Computed values

| Formula | Space group | Case | Theory | Remark | Result |
|---|---|---|---|---|---|
| MgCd2Se3 | Cmc21 | bands: hse06, direction: fastest, kelvin: 300, field: 100, length: 50 | ensemble Monte Carlo (on r²SCAN's valleys corrected by HSE06) | - | peak drift velocity v_p of electrons 1.74 10⁷ cm/s; electric field to reach 90% of the maximum electron drift velocity 33 kV/cm; electric field at peak electron drift velocity 42 kV/cm; electron drift velocity reduction from E_peak to 2E_peak 33 %; v_drift (electrons, F = 100 kV/cm) 1.05 10⁷ cm/s; average energy per electron in an electric field of 100 kV/cm 1.135 eV |
| ZnMoO4 | P2/c | bands: hse06, direction: fastest, kelvin: 300, field: 300, length: 50, mass: 1.0 | ensemble Monte Carlo (on r²SCAN's valleys corrected by HSE06, with an input set by hand) | with an input chosen by hand | peak drift velocity v_p of electrons 0.61 10⁷ cm/s; electric field to reach 90% of the maximum electron drift velocity 1100 kV/cm; electron drift velocity reduction from E_peak to 2E_peak 6 %; v_drift (electrons, F = 300 kV/cm) 0.32 10⁷ cm/s; average energy per electron in an electric field of 300 kV/cm 0.059 eV; electron v_avg from x = 0 to 50 nm under an applied field of 300 kV/cm 0.32 10⁷ cm/s |